DFT results

InGaZnO4 in P2/m, Si on Ga's site next to a vacancy of In, an ordered alloy by PBE0 (remark: Si_Ga–v_In(+1) can rearrange into a lower defect; the host may rearrange around Si_Ga–v_In(+1); Si_Ga–v_In can rearrange into a lower defect) → transition level above valence band (+1/-1) 1.53 eV
Al4C2SeS in I-4, F on S's site by r²SCAN with HSE06 band edges → transition level above valence band (+1/0) 2.24 eV, transition level below conduction band (+1/0) 0.04 eV
MgGeTe2 in R-3m, Sm on Ge's site by hybrid DFT (HSE06) (remark: 4f levels left out) → transition level above valence band (+1/0) 0.63 eV, transition level below conduction band (+1/0) 0.00 eV
francium zirconium tungsten oxide (Fr₂ZrW₃O₁₂) in C2, monoclinic, N_O defect, direct coordinates 0.13 0.69 0.69, Wyckoff symbol 4c by DD-RSH-CAM → transition level above valence band (+3/+2) 2.52 eV, transition level below conduction band (+3/+2) 3.13 eV
rhombohedral LaAlO₃ in R-3c, rhombohedral, N_O–Si_Al center by DFT (r2SCAN) (remark: N_O–Si_Al(+5) may not be converged) → transition level above valence band (+5/+4) -0.51 eV
KTaS5 in P21/c, F on S's site, site 4e at 0.45 0.08 0.05 by hybrid DFT (HSE06) (remark: further charges may be stable) → transition level above valence band (+1/-1) 1.40 eV, transition level below conduction band (+1/-1) 1.03 eV
strontium yttrium oxide (SrY₂O₄) in Cmcm, orthorhombic, Sr_Y defect by r²SCAN with HSE06 band edges (remark: further charges may be stable) → transition level above valence band (0/-1) 1.07 eV, transition level below conduction band (0/-1) 3.62 eV
Zn₃TeSe₂ in Cc, monoclinic, N_Te defect by r²SCAN+rVV10 with HSE06 band edges → transition level above valence band (0/-1) 0.06 eV, transition level below conduction band (0/-1) 2.21 eV
ordered MgTe₀.₅Se₀.₅ in Cm, monoclinic, V_Mg defect, crystallographic site 2a located at 0.23, 0, 0.74 by hybrid DFT (HSE06) → transition level above valence band (-1/-2) 1.31 eV, transition level below conduction band (-1/-2) 1.70 eV
silver magnesium gallium telluride (AgMg₂GaTe₄) in I-42m, tetragonal, V_Te defect by DD-RSH-CAM → transition level above valence band (+2/0) 1.08 eV, transition level below conduction band (+2/0) 1.59 eV
high-pressure clinoenstatite (MgSiO₃), Hᵢ defect by r²SCAN with HSE06 band edges (remark: further charges may be stable) → transition level above valence band (+1/-1) 4.52 eV, transition level below conduction band (+1/-1) 2.12 eV
AgCuInGaTe₄ in I-4, tetragonal, Si_Ga defect by hybrid DFT (HSE06) → transition level above valence band (+1/0) 1.10 eV, transition level below conduction band (+1/0) 0.00 eV
AgScP₂S₆ in P-31c, trigonal, V_Ag defect by r²SCAN+rVV10 with HSE06 band edges (remark: further charges may be stable) → transition level above valence band (0/-1) 0.85 eV, transition level below conduction band (0/-1) 2.11 eV
ZnTaO₃F in P-1, triclinic, Co_Zn defect by r²SCAN with HSE06 band edges (remark: further charges may be stable) → transition level above valence band (0/-1) 4.81 eV, transition level below conduction band (0/-1) 1.17 eV, transition level above valence band (-1/-2) 5.60 eV, transition level below conduction band (-1/-2) 0.37 eV
CaMgSi in Pnma, Si vacancy by hybrid DFT (HSE06) (remark: further charges may be stable) → transition level above valence band (+2/+1) 0.24 eV, transition level below conduction band (+2/+1) 0.05 eV, transition level above valence band (+1/0) 0.28 eV, transition level below conduction band (+1/0) 0.01 eV
β-Ga₂O₃ in C2/m, monoclinic, C_O–Liᵢ center by DFT (r2SCAN) → transition level above valence band (+1/-1) 2.42 eV